Computed values

Formula  Space group  System  Functional  Remark  Dipole moment per step-edge period μ_step (positive for a work function decrease) [D]
cobalt  P6₃/mmc  step running along [12̄10] that results from misorientation towards (101̄0) on the (101̄1) surface, unreconstructed, terrace ending in a close pair of planes, one layer high, from the vicinal (20-21) surface with terraces 8.0 Å wide, second lowest-energy edge termination in PBEsol, whose least coordinated atom is Co with 6 neighbours  LDA on rescaled PBEsol geometries  such dipoles came out smaller than the few measured ones  0.204